DFT results

In2Al3P5 (C2), (100) surface, 17.8 Å film / DFT-HSE06 / valence band maximum below the vacuum level: 5.11 eV